DFT results

Formula	Space group	System	Theory	Remark	Result
Li5SbO5	C2/m	+3% uniaxial strain along [001], other dimensions held	PET-OMat-S (machine-learned potential)	-	energy relative to the unstrained cell 5.302 meV/atom; uniaxial stress, positive in tension 5.494 GPa
trigonal Sc2Ge2Te5	P-3m1, no. 164	-1.2% equibiaxial strain in (0001)	DFT-LDA	-	energy relative to the unstrained cell 2.413 meV/atom; mean in-plane stress, positive in tension -1.202 GPa
monoclinic HgZn3S2Se2	Cm, no. 8	-1.5% uniaxial deformation along [100]	DFT (PBEsol)	-	energy relative to the unstrained cell 1.481 meV/atom; uniaxial stress, positive in tension -1.225 GPa
hexagonal BaZrSi3O9	P-6c2, no. 188	-4.5% biaxial strain in (0001), no Poisson relaxation	rigid-ion Morse (force field)	-	energy relative to the unstrained cell 43.37 meV/atom; mean in-plane stress, positive in tension -11.74 GPa
hexagonal Zr5Sn3Se	P6_3/mcm, no. 193	+1.6% equibiaxial strain in (0001)	PET-OMAD-S (machine-learned potential)	-	energy relative to the unstrained cell 7.890 meV/atom; mean in-plane stress, positive in tension 3.718 GPa
Cr2VAs2I2	C2/m	+2.4% uniaxial strain along [001]	MACE-MPA-0 (machine-learned potential)	-	energy relative to the unstrained cell 1.256 meV/atom; uniaxial stress, positive in tension 0.632 GPa
rhombohedral FeCo2	R3m, no. 160	-3% equibiaxial strain in (10-10)	DFT (PBEsol)	doubtful	energy relative to the unstrained cell 24.55 meV/atom
monoclinic GaAlNP	Cm, no. 8	+1.6% equibiaxial strain in (001)	MACE-MPA-0 (machine-learned potential)	-	energy relative to the unstrained cell 3.751 meV/atom; mean in-plane stress, positive in tension 2.428 GPa
h-BN	P63/mmc	+0.75% biaxial strain in the (0001) plane	GFN1-xTB (tight binding)	-	energy relative to the unstrained cell 3.404 meV/atom; mean in-plane stress, positive in tension 7.794 GPa
monoclinic MgZnW2O8	P2, no. 3	-1% equibiaxial strain in (001)	DFT (PBE)	-	energy relative to the unstrained cell 1.841 meV/atom; mean in-plane stress, positive in tension -2.362 GPa
trigonal Cu2GaAlO4	P-3m1, no. 164	uniaxial [0001] strain of +2%, laterally clamped	DFT (PBEsol)	-	energy relative to the unstrained cell 6.445 meV/atom; uniaxial stress, positive in tension 10.08 GPa
Nb2WMo2	I4/mmm	-3% uniaxial strain along [100]	PET-OMat-S (machine-learned potential)	-	energy relative to the unstrained cell 14.73 meV/atom; uniaxial stress, positive in tension -9.553 GPa
rhombohedral In3AlO6	R3, no. 146	-2.4% equibiaxial strain in (10-10)	DFT (PBE)	-	energy relative to the unstrained cell 12.07 meV/atom; mean in-plane stress, positive in tension -6.583 GPa
Ta2VMn	P2/m	-2% biaxial strain in the (001) plane	MACE-MPA-0 (machine-learned potential)	-	energy relative to the unstrained cell 12.63 meV/atom; mean in-plane stress, positive in tension -6.676 GPa
orthorhombic ZrTiSi2	Pmn2_1, no. 31	+1% equibiaxial strain in (001)	PET-OMat-S (machine-learned potential)	-	energy relative to the unstrained cell 2.924 meV/atom; mean in-plane stress, positive in tension 2.820 GPa
W2MoS3Se3	Cm	-1.5% biaxial strain in the (001) plane	optB88-vdW	-	energy relative to the unstrained cell 6.974 meV/atom; mean in-plane stress, positive in tension -3.808 GPa
monoclinic HfTi3O8	P2/m, no. 10	-2.4% equibiaxial strain in (001)	PET-MAD-S 1.6 (machine-learned potential)	-	energy relative to the unstrained cell 12.46 meV/atom; mean in-plane stress, positive in tension -7.555 GPa
trigonal TiSn2S5Se	P3m1, no. 156	+0.75% uniaxial deformation along [0001]	MACE-MPA-0+D3(BJ) (machine-learned potential)	-	energy relative to the unstrained cell 0.126 meV/atom; uniaxial stress, positive in tension 0.244 GPa
orthorhombic NiGe	Pnma	-1% biaxial strain in the (001) plane	SevenNet-0 (machine-learned potential)	-	energy relative to the unstrained cell 1.074 meV/atom; mean in-plane stress, positive in tension -1.240 GPa
orthorhombic Ti2NbN3	Immm, no. 71	+0.75% uniaxial deformation along [100]	PET-OMat-S (machine-learned potential)	-	energy relative to the unstrained cell 0.573 meV/atom; uniaxial stress, positive in tension 2.407 GPa
orthorhombic HfPtGe2	Pmn2_1, no. 31	+2% equibiaxial strain in (001)	PET-OMAD-S (machine-learned potential)	-	energy relative to the unstrained cell 4.261 meV/atom; mean in-plane stress, positive in tension 1.351 GPa
beta-quartz SiO2	-	+2.4% uniaxial deformation along [1-100]	Vashishta (force field)	-	energy relative to the unstrained cell 1.651 meV/atom; uniaxial stress, positive in tension 1.649 GPa
monoclinic Cd2HgZnSe4	Cm, no. 8	-2% equibiaxial strain in (001)	Stillinger-Weber (force field)	-	energy relative to the unstrained cell 6.619 meV/atom; mean in-plane stress, positive in tension -2.019 GPa
HfTi3Si4	Pmmm	-1% biaxial strain in the (010) plane	DFT (PBEsol)	doubtful	energy relative to the unstrained cell 2.566 meV/atom
orthorhombic BaSrZrTiO6	Pmm2, no. 25	-0.75% uniaxial deformation along [001]	MACE-MPA-0 (machine-learned potential)	-	energy relative to the unstrained cell 0.328 meV/atom; uniaxial stress, positive in tension -1.013 GPa
Hg2SSe	P3m1	-2.4% biaxial strain in the (0001) plane	Stillinger-Weber (force field)	-	energy relative to the unstrained cell 9.568 meV/atom; mean in-plane stress, positive in tension -2.466 GPa
monoclinic TaNbN	Cm, no. 8	+0.8% uniaxial deformation along [100]	MACE-MPA-0 (machine-learned potential)	-	energy relative to the unstrained cell 0.741 meV/atom; uniaxial stress, positive in tension 2.171 GPa
Sn3GeO8	Cmmm	-1% uniaxial strain along [001]	PET-MAD-S 1.6 (machine-learned potential)	-	energy relative to the unstrained cell 1.321 meV/atom; uniaxial stress, positive in tension -3.650 GPa
trigonal SnSi2Ge3	P3m1, no. 156	+1% biaxial strain in (0001), no Poisson relaxation	r2SCAN meta-GGA	-	energy relative to the unstrained cell 2.386 meV/atom; mean in-plane stress, positive in tension 1.718 GPa
trigonal Ga2SeS	P3m1, no. 156	-1% uniaxial deformation along [1-100]	PBE+D3(BJ)	-	energy relative to the unstrained cell 0.751 meV/atom; uniaxial stress, positive in tension -0.929 GPa
orthorhombic ReCrO4	Immm, no. 71	uniaxial [001] strain of +2.25%, laterally clamped	MACE-MPA-0 (machine-learned potential)	-	energy relative to the unstrained cell 5.282 meV/atom; uniaxial stress, positive in tension 6.530 GPa
ScTeCl	-	two-dimensional structure, in-plane uniaxial ε = +2.4%, ⊥ shortest lattice translation	DFT-LDA	-	energy relative to the unstrained cell 0.356 meV/atom; uniaxial stress, positive in tension 0.120 N/m